DFT (r2SCAN) gives ZnSiAs₂ (P4̄2c, #112) a G of 48 GPa and a Young's modulus of elasticity of 120 GPa.

DFT (r2SCAN) gives Ca₂ErTaO₆ (P2₁/c, #14) a high-frequency dielectric constant of 4.07, a min ω_opt(Γ) of 79 cm⁻¹ and a max. Gamma-point phonon frequency (incl. LO/TO splitting) of 796 cm⁻¹.

DD-RSH-CAM with spin-orbit coupling predicts that CdBeTe₂ (Pna2₁, #33) has a calculated bandgap energy of 2.73 eV.

DFT (r2SCAN) predicts that Mg₂Ir₂Zn (Immm, #71) has an E_f of -0.32 eV atom⁻¹.

DFT (r2SCAN) predicts that RbNaCaLu₄O₈ (P2₁/m, #11) has a net magnetization of 0.00 μ_B/atom.

DFT (r2SCAN) gives DyIn₃O₆(101) surface (I2₁2₁2₁, #24) an E_surf of 1.30 J/m^2.

DFT (r2SCAN) predicts that RbTiVS₄ (Cm, #8) has an E_f of -1.45 eV atom⁻¹.

hybrid DFT (HSE06) predicts that low-pressure Mg₃BN₃ has a net magnetization of 0.00 μ_B/atom.

r2SCAN+rVV10 gives In₂Ga₃AlAs₆ (Pmn2₁, #31) an E_f of -0.42 eV atom⁻¹.

hybrid DFT (HSE06) gives ZnAl₂GeAs₄ (P4̄2m, #111) a calculated bandgap energy of 0.44 eV.

DFT (r2SCAN) predicts that Ag₃TaO₄ (C2/c, #15) has a net magnetization of 0.00 μ_B/atom.

DFT (r2SCAN) predicts that NaLi₃Ti₄B₁₂ (R3̄m, #166) has a net magnetization of 0.00 μ_B/atom.

DFT (r2SCAN) gives Ge-I an E_f of 0.00 eV atom⁻¹.

DFT (r2SCAN) predicts that Nb₂B₃Sb (Cmmm, #65) has a volume per atom of 14.1 Å3/atom.

hybrid DFT (HSE06) predicts that BiBeO(PO₄) (P3₁, #144) has a calculated bandgap energy of 5.05 eV.

DFT (r2SCAN) gives La₃SbN (P6₃/mmc, #194) a ρ of 7.01 g/cm³, an E_coh per atom of 5.07 eV atom⁻¹ and an electronic density of states at the Fermi level N(E_F) of 0.613 per eV per atom.